1. aqueous species VO₄³⁻, tetrahedral, singlet: ωB97M-V/SMD//B3LYP-D4 with 12 explicit outer waters mean sum of IAO partial charges on the outer water molecules -0.94 e
2. singly charged C₆H₈NO₆ anion in the aqueous phase, singlet, protonated at amine N and carboxyl O; ligand, in any protonation state: nitrilotriacetate: ωB97M-V/SMD//B3LYP-D4 with 12 explicit outer waters mean sum of IAO partial charges on the outer water molecules -0.36 e
3. C₆H₁₆NO₃⁺(aq), singlet, protonated at alcohol O ×3 and amine N; ligand, in any protonation state: triethanolamine: ωB97M-V/SMD//B3LYP-D4 with 12 explicit outer waters mean sum of IAO partial charges on the outer water molecules 0.02 e
4. aqueous [Zn(H2O)6]²⁺, octahedral, singlet: ωB97M-V/SMD//B3LYP-D4 with 12 explicit outer waters mean sum of IAO partial charges on the outer water molecules 0.55 e
5. aqueous C2H5O2⁻, singlet, protonated at alcohol O; ligand, in any protonation state: ethylene glycol: ωB97M-V/SMD//B3LYP-D4 with 12 explicit outer waters mean sum of IAO partial charges on the outer water molecules -0.48 e
6. C₃H₇NO₂(aq), singlet, protonated at amine N; ligand, in any protonation state: L-alaninate: ωB97M-V/SMD//B3LYP-D4 with 12 explicit outer waters mean sum of IAO partial charges on the outer water molecules -0.14 e
7. aqueous [Ta(OH)4(H2O)2]⁺, octahedral, singlet: ωB97M-V/SMD//B3LYP-D4 with 12 explicit outer waters mean sum of IAO partial charges on the outer water molecules 0.45 e
8. aqueous [VO₂(OH)₂]⁻ ion, tetrahedral, singlet: ωB97M-V/SMD//B3LYP-D4 with 12 explicit outer waters mean sum of IAO partial charges on the outer water molecules -0.20 e